Calculated properties

Hf3ZrO8 in I-42m, neutral Hf interstitial, 24-atom cell, from the pure elements by AM05 (remark: doubtful: it includes the strain energy of another functional's geometry) -> E_f 3.62 eV
GeCSi10 in P1, neutral Si vacancy (site 9 of 10), 36-atom cell, from the pure elements by DFT (PBE) -> E_f 2.97 eV
HfS2Se2Sn in Pm, no. 6, neutral native Hf interstitial, 24-atom supercell, elemental reference states by revPBE (remark: doubtful: it includes the strain energy of another functional's geometry) -> E_f -2.36 eV
Ti4InC2Sb in P-6m2, neutral Ti vacancy (site 2 of 2), 32-atom cell, from the pure elements by SevenNet-0 (machine-learned potential) -> E_f 3.74 eV
lanthanum orthotantalate in C2/c, no. 15, neutral Li interstitial, 24-atom supercell, elemental reference states by DFT (PBEsol) -> E_f 0.80 eV
TiSi3O8 in Cmmm, neutral O vacancy (site 2 of 3), 24-atom cell, from the pure elements by SevenNet-l3i5 (machine-learned potential) -> E_f 5.35 eV
AlAs5Ga3In in Cm, no. 8, neutral native Ga interstitial, 30-atom supercell, elemental reference states by PET-OMat-S (machine-learned potential) -> E_f 2.05 eV
chalcopyrite CuGaS2 in I-42d, neutral Ga interstitial, 32-atom cell, from the pure elements by DFT (r2SCAN) -> E_f 3.99 eV
Al10As4PSb5 in P1, no. 1, neutral antisite P on the As sublattice (site 4 of 4), 40-atom supercell, elemental reference states by WC (remark: doubtful: it includes the strain energy of another functional's geometry) -> E_f -0.12 eV
AsGePZn in R3m, no. 160, neutral native Zn interstitial, 28-atom supercell, elemental reference states by DFT (LDA) (remark: doubtful: it includes the strain energy of another functional's geometry) -> E_f 0.45 eV
B6NP5 in Cm, no. 8, neutral vacancy on the P sublattice (site 3 of 3), 36-atom supercell, elemental reference states by MACE-MPA-0 (machine-learned potential) -> E_f 3.22 eV
Mg5S4Te in R-3m, no. 166, neutral vacancy on the Mg sublattice (site 2 of 3), 30-atom supercell, elemental reference states by DFT (PBE) (remark: doubtful: it includes the strain energy of another functional's geometry) -> E_f 2.70 eV